Calculated properties

When triclinic (C4H4N2)(C2I2F4) (No. 2) is calculated with r²SCAN+rVV10, the C45 is 3.9 GPa, the C46 is -7.8 GPa and the C56 is -5.8 GPa.

When rhombohedral RbBrF6 (No. 166) is calculated with DFT-r2SCAN, the C11 is 36.0 GPa, the C12 is 14.0 GPa, the C13 is 6.7 GPa, the C33 is 38.4 GPa, the C44 is 3.8 GPa and the C14 is -0.1 GPa.

We ran DFT-r2SCAN on AgPdO(PO4) (P-1) and found that its C45 is 12.4 GPa, its C46 is 4.2 GPa and its C56 is 9.1 GPa.

We ran DFT-r2SCAN on Zr5Mo (C2/m) and found that its C11 is 156 GPa, its C12 is 65.2 GPa, its C13 is 66.9 GPa, its C22 is 180 GPa, its C23 is 70.5 GPa and its C33 is 145 GPa.

We ran r²SCAN+U on monoclinic Bi6CoO16S2 (No. 5) and found that its C44 is 28.8 GPa, its C55 is 35.6 GPa, its C66 is 19.2 GPa, its C15 is 3.0 GPa, its C25 is -2.7 GPa and its C35 is -1.7 GPa.

We ran r²SCAN+rVV10 on triclinic C8H10N14O4 (No. 2) and found that its C11 is 41.5 GPa, its C12 is 11.1 GPa, its C13 is 4.2 GPa, its C22 is 19.7 GPa, its C23 is 14.2 GPa and its C33 is 56.2 GPa.

We ran DFT-r2SCAN on orthorhombic BeMgO2 (No. 33) and found that its C44 is 104 GPa, its C55 is 79.7 GPa and its C66 is 90.3 GPa.

We ran DFT-r2SCAN on monoclinic AuY2Si2 (No. 12) and found that its C11 is 174 GPa, its C12 is 75.5 GPa, its C13 is 55.0 GPa, its C22 is 184 GPa, its C23 is 58.4 GPa and its C33 is 179 GPa.

When cubic SnCuSc (No. 216) is calculated with DFT-r2SCAN, the C11 is 171 GPa, the C12 is 55.3 GPa and the C44 is 63.4 GPa.

When monoclinic C5H8BrCuF2NO2 (No. 11) is calculated with r²SCAN+rVV10, the C11 is 66.6 GPa, the C12 is 16.4 GPa, the C13 is 18.8 GPa, the C22 is 31.5 GPa, the C23 is 7.6 GPa and the C33 is 62.5 GPa.

We ran DFT-r2SCAN on orthorhombic BeNaB3O6 (No. 33) and found that its C11 is 45.2 GPa, its C12 is 19.1 GPa, its C13 is 33.8 GPa, its C22 is 69.0 GPa, its C23 is 2.6 GPa and its C33 is 42.5 GPa.

We ran r²SCAN+rVV10 on monoclinic ScCu2Te3 (No. 12) and found that its C11 is 76.7 GPa, its C12 is 29.3 GPa, its C13 is 33.1 GPa, its C22 is 69.9 GPa, its C23 is 30.7 GPa and its C33 is 72.3 GPa.

We ran DFT-r2SCAN on La12YAl3 (P4/mmm) and found that its C11 is 56.2 GPa, its C12 is 25.8 GPa, its C13 is 24.6 GPa, its C33 is 52.9 GPa, its C44 is 22.9 GPa and its C66 is 27.4 GPa.

When monoclinic ScLiP2O7 (No. 4) is calculated with DFT-r2SCAN, the C11 is 120 GPa, the C12 is 35.3 GPa, the C13 is 44.3 GPa, the C22 is 115 GPa, the C23 is 47.6 GPa and the C33 is 113 GPa.

When monoclinic CH6N8O5 (No. 11) is calculated with r²SCAN+rVV10, the C46 is 0.2 GPa.

When orthorhombic GaRb3Sb2 (No. 72) is calculated with r²SCAN+rVV10, the C44 is 6.8 GPa, the C55 is 8.9 GPa and the C66 is 8.7 GPa.

When monoclinic Pt7Pd3 (No. 12) is calculated with DFT-r2SCAN, the C11 is 326 GPa, the C12 is 211 GPa, the C13 is 183 GPa, the C22 is 296 GPa, the C23 is 214 GPa and the C33 is 323 GPa.

When tetragonal AgCs2F4 (No. 139) is calculated with DFT-r2SCAN, the C11 is 58.9 GPa, the C12 is 23.4 GPa, the C13 is 23.3 GPa, the C33 is 61.7 GPa, the C44 is 7.6 GPa and the C66 is 14.0 GPa.

We ran DFT-r2SCAN on orthorhombic SnSrBa (No. 62) and found that its C11 is 39.4 GPa, its C12 is 15.3 GPa, its C13 is 15.9 GPa, its C22 is 48.0 GPa, its C23 is 20.3 GPa and its C33 is 44.8 GPa.

We ran r²SCAN+U on orthorhombic FeNaO2 (No. 33) and found that its C11 is 111 GPa, its C12 is 73.4 GPa, its C13 is 46.5 GPa, its C22 is 117 GPa, its C23 is 62.4 GPa and its C33 is 105 GPa.

We ran r²SCAN+rVV10 on cubic SnY2S4 (No. 227) and found that its C11 is 68.2 GPa, its C12 is 53.8 GPa and its C44 is 6.3 GPa.

We ran DFT-r2SCAN on monoclinic Ag6Mg5Y (No. 10) and found that its C11 is 120 GPa, its C12 is 56.3 GPa, its C13 is 27.3 GPa, its C22 is 88.9 GPa, its C23 is 64.1 GPa and its C33 is 118 GPa.

We ran DFT-r2SCAN on tetragonal Pt8Y (No. 139) and found that its C11 is 340 GPa, its C12 is 147 GPa, its C13 is 192 GPa, its C33 is 300 GPa, its C44 is 97.4 GPa and its C66 is 52.2 GPa.

We ran r²SCAN+rVV10 on monoclinic LiCSO3F3 (No. 14) and found that its C46 is -1.8 GPa.